TASK gives Cu$_2$BeCl$_4$ (space group #121) an electron effective mass m* of 0.41 m0.
MGGAC predicts that CrPdO$_4$ (space group #109) has a magnetic moment per atom of 0.33 Bohr magnetons per atom.
HSEsol predicts that HfLi$_2$Br$_6$ (space group #162) has a computed energy gap of 4.40 eV.
HSE06 gives Cr$_2$GdSi$_2$ (space group #139) (remark: doubtful: it includes the strain energy of another functional's geometry) a ΔH$_f$ of -0.24 eV atom⁻¹.
GGA-PBEsol gives SnInSb (11$\bar{2}$0) (space group #160) (thickness t = 4.2 Å) a computed energy gap of 0.00 eV.
GGA-PBEsol gives the point defect W$_\text{As}$ in tantalum arsenide (space group #109) (W doping level: 5.56%) a computed energy separation between the highest filled and lowest empty states of 0.000 eV.
SevenNet-l3i5 (machine-learned potential) predicts that AlLa$_3$O (100) (space group #63) (thickness t = 7.6 Å) has a surface formation energy of 0.35 J/m².
GGA-PBEsol gives the point defect V$_\text{Mg}^{×}$ in Cu$_3$IrMg$_4$ (space group #123) (supercell of 32 atoms) an average DOS within approximately ±0.4 eV of the Fermi level of 0.384 states/eV per atom.
HSE06 predicts that a neutral Al vacancy in MgPt6Al (space group P4/mmm) (32-atom cell, from the pure elements) (remark: doubtful: it includes the strain energy of another functional's geometry) has a formation energy of 4.14 eV.
HSE06 gives the point defect V$_\text{Al}^{×}$ (next to 8 Al, 2 Cu and 2 Ta) in Al$_6$CuTa (space group #123) (supercell of 32 atoms) an average DOS within approximately ±0.4 eV of the Fermi level of 0.390 states/eV per atom.
GGA-PBEsol predicts that the point defect Pd$_\text{Au}$ in AuRhNb$_6$ (space group #200) (1/4 substitution) has a substitutional energy of -0.13 eV.
rVV10 predicts that a sheet of Mo$_2$SSe$_2$Te (space group #8) (number of layers: 4) has a harmonic mean of the directional hole effective masses of 0.986 m0.
r²SCAN+D3(BJ) gives As substituting for Te (site 1 of 2) in Hf4SnSe8Te2 (space group P3m1) (1 in 6) a lattice parameter a of 3.790 angstrom, a lattice parameter c of 31.66 angstrom, an average bond length at the dopant site (3 nearest neighbors) of 2.658 angstrom and a ΔV$_{atom}$/V$_{atom}$ of -1.045 %.
HSE06 gives MgSrBaAs$_2$ (110) (space group #36) (thickness t = 13.1 Å) a computed smallest valence-to-conduction band gap at the same k-point of 1.355 eV.
As measured, ZnSiP2 (I-42d) has a band gap of 2.07 eV (chalcopyrite, pseudodirect). GGA-PBEsol gives chalcopyrite ZnSiP2 (space group I-42d) a computed maximum gap around the Fermi energy of 1.153 eV and a computed energy separation between the highest filled and lowest empty states of 1.153 eV.
mBEEF gives a neutral C vacancy (next to 3 Nb and 3 Ta) in TiTa2NbC3 (space group R3m) (28-atom cell) an average DOS within approximately ±0.4 eV of the Fermi level of 0.520 states/eV per atom.
BEEF-vdW gives Al substituting for In (8-fold site) in IrIn3 (space group P42/mnm) (1 in 24) an average DOS within approximately ±0.4 eV of the Fermi level of 0.300 states/eV per atom.
r²SCAN gives the (100) surface of CaMgCu (space group Pbcm) (17.1 Å film) a surface formation energy of 0.68 J/m².
r²SCAN gives the point defect Sb$_\text{Pd}^{×}$ (site 1 of 4) in Pd$_9$Cr$_2$Sb (space group #123) (24-atom supercell, elemental reference states) a formation energy of 2.31 eV.
GGA-PBEsol gives the Cu_Al⁰ defect (next to 7 Al, 3 Cu and 2 Mo) in TaMoCuAl8 (space group Cm) (33-site supercell, all Δμ = 0 relative to the elemental phases) a formation energy of 0.43 eV.
r²SCAN+SOC gives the point defect Ga$_\text{Sb}^{×}$ in Ga$_2$Ni$_5$Sb (space group #139) (32-atom supercell, elemental reference states) (remark: doubtful: it includes the strain energy of another functional's geometry) a formation energy of -0.53 eV.
HSE06 predicts that the point defect Ba$_\text{Sr}$ (next to 4 Sn and 12 Zn) in Sn$_3$Zn$_5$Sr$_2$ (space group #35) (1/6 substitution) has a substitutional energy of -0.13 eV.
rSCAN predicts that Pt$_2$Zr$_2$Te$_3$Se$_5$ (space group #6) has an average DOS within approximately ±0.4 eV of the Fermi level of 0.188 states/eV per atom.
GGA-PBEsol predicts that the point defect V$_\text{Zr}^{×}$ in Ga$_5$RhZr$_3$ (space group #157) (27-atom supercell, elemental reference states) has a formation energy of 2.69 eV.
HSE06 gives γ-tellurium dioxide (100) (space group #19) (thickness t = 6.4 Å) an electron affinity (EA) of 3.47 eV.
r²SCAN+D3(BJ)-ATM gives Be$_2$MgN$_2$ (10$\bar{1}$1) (space group #164) (thickness t = 6.8 Å) an electron affinity (EA) of 1.05 eV.
LDA predicts that Sn$_2$Ga$_3$FeSc$_3$ (space group #189) has an average DOS within approximately ±0.2 eV of the Fermi level of 0.321 states/eV per atom.
r²SCAN gives ordered In$_{0.25}$Al$_{0.75}$Sb (010) (space group #8) (thickness t = 4.4 Å) an ionisation energy of 5.30 eV.
r²SCAN gives a (110) film of ordered CoGa$_{0.5}$Al$_{0.5}$ (~8 Å thick, outermost Al replaced by In) (remark: doubtful) an average DOS within approximately ±0.2 eV of the Fermi level of 0.611 states/eV per atom.
MS1 gives the (001) surface of YScPd (space group Pnma) (12.5 Å film) an average DOS within approximately ±0.2 eV of the Fermi level of 1.182 states/eV per atom.
r²SCAN predicts that a neutral Mg-on-S antisite in NaMgSO4F (space group C2/c) (32-atom cell) has a strong-absorption onset (α = 10 μm⁻¹) of 8.353 eV, a reflectivity R(λ = 589 nm) of 2.697 %, a refractive index at 589 nm of 1.384, an extinction coefficient at 589 nm of 0.078, a refractive index at 193 nm of 1.625 and an extinction coefficient at 193 nm of 0.051.
HSE06 predicts that titanium monoselenide (11$\bar{2}$0) (space group #187) (thickness t = 8.4 Å) (remark: doubtful: it includes the strain energy of another functional's geometry) has a surface formation energy of 1.23 J/m².